First-principles data

C4 Mo1 Ta3 [Pm-3m, cubic] / MS-B86bl / formation energy from the elements: -0.38 eV atom⁻¹
Ge1 Nb1 Ni1 [I4/mmm, tetragonal] / PET-OMat-S (machine-learned potential) / formation energy from the elements: -0.44 eV atom⁻¹
Ge1 O5 Sn1 Zn1 [C2/c, monoclinic] / SevenNet-0 (machine-learned potential) / formation energy from the elements: -1.61 eV atom⁻¹
Ga4 Hg1 P4 Se1 [R3m, rhombohedral] / DFT (r2SCAN) / formation energy from the elements: -0.45 eV atom⁻¹
Hf7 N16 Ti5 [Pm, monoclinic] / hybrid DFT (HSE06) / formation energy from the elements: -1.60 eV atom⁻¹
Bi2 F2 O1 S1 [Pmc2_1, orthorhombic] / DFT (PBEsol) / formation energy from the elements: -1.53 eV atom⁻¹
Br6 Cs2 W1 [Fm-3m, cubic] / rVV10 (remark: doubtful: it includes the strain energy of another functional's geometry) / formation energy from the elements: -1.36 eV atom⁻¹ [observed: formation enthalpy = -1132 kJ/mol (single crystal, 298 K)]
Ti3Zn3N [Fd-3m] / MACE-MPA-0 (machine-learned potential) / formation energy from the elements: -0.74 eV atom⁻¹